DFT results

At the LAK on r2SCAN geometries level, an O atom (bonded to 3 In and 1 Zn; 2.66 Å from the defect) at an O vacancy (charge 0; the missing O was bonded to 3 In and 1 Zn; nearest metals In at 1.7 Å, Zn at 2.0 Å, In at 2.5 Å, In at 2.9 Å and In at 2.9 Å) in low-density a-InGaZnO4 (ρ = 5.53 g/cm³) (remark: such values missed their lab check; a learned potential made the glass) shows a C_Q(¹⁷O) of -3.17 MHz.
According to r2SCAN+rVV10//rev-vdW-DF2, Ni(111) with adsorbed CHCHCHCHCHO (remark: the same calculation in rev-vdW-DF2 missed its lab check) has a ΔE_f (vs. CH4(g), H2O(g), H2(g)) of 5.34 eV.
At the PBEsol level, the step along [001] on the (110) surface of NiAl in Pm-3m, No. 221 (one-layer step without reconstruction, taken from a (430) vicinal with 14.2 Å terraces, most stable PBEsol edge at the centre of the chemical potential window, lowest coordination at Al (CN 8), 0.5 more Al per period along the step than bulk and terraces account for) (remark: the same calculation in r2SCAN+rVV10 missed its lab check) shows an E_step per period (μ halfway between the pure-element limits) of 289 meV, a step formation energy β per unit length (chemical potentials halfway between the elemental limits) of 100.8 meV/Å, a formation energy per step period at the chemical potential of elemental nickel of 628 meV and a formation energy per step period at the chemical potential of elemental aluminum of -51 meV.
According to r2SCAN+rVV10 on rescaled r2SCAN geometries, N migration by the interstitial mechanism in Ru in P63/mmc (remark: the same calculation in r2SCAN missed its lab check on diffusivities) has a 3D migration energy barrier E_m without zero-point correction of 1.24 eV and a migration energy E_m for three-dimensional diffusion including r2SCAN ZPE of 1.24 eV.